Q: What does GGA-PBE give for PdKCsBr$_{4}$ [Pmmm, #47] (remark: doubtful)?
A: The electron effective mass is 1.03 m₀.

Task: estimate the r²SCAN result for GaAl2PSbAs [P1] (remark: doubtful).
Answer: electron effective mass 0.36 m₀

Q: What does r2SCAN+D3(BJ) give for Zn$_{2}$PBr [P3m1, #156] (remark: doubtful: the gap is so narrow that the bands may be inverted)?
A: The electron effective mass is 0.22 m₀.

Task: estimate the r2SCAN+D3(BJ) result for Sn$_{3}$GeS$_{6}$Se$_{2}$ [P1, #1].
Answer: electron effective mass 0.33 m₀

Q: What does GGA-PBEsol give for SnHfZrPb$_{3}$O$_{9}$ [Cm, #8] (remark: doubtful)?
A: The electron effective mass is 0.36 m₀.

Q: What does PBE+D3(BJ) give for Ga2Al4P3Sb3 [Pm]?
A: The electron effective mass is 0.17 m₀.

Q: What does r2SCAN+rVV10 give for Ge2Sb4SeTe7 [Cm] (remark: doubtful: the gap is so narrow that the bands may be inverted)?
A: The electron effective mass is 0.19 m₀.

Task: estimate the GGA-PBE result for Ga8P6AsSb [Cm].
Answer: electron effective mass 0.07 m₀

Task: estimate the GGA-PBE result for W$_{2}$MoO$_{9}$ [P-3m1, #164] (remark: doubtful).
Answer: electron effective mass 0.22 m₀

Q: What does PBE+D3(BJ) give for a sheet of InS [P63/mmc] (1 layer)?
A: The electron effective mass is 0.25 m₀.

Q: What does DFT-LDA give for InYSiGeO$_{7}$ [P1, #1]?
A: The electron effective mass is 0.40 m₀.

Q: What does rev-vdW-DF2 give for a 2D form of ZrHf$_{3}$S$_{5}$Se$_{3}$ [Pm, #6] (number of layers: 2)?
A: The electron effective mass is 0.36 m₀.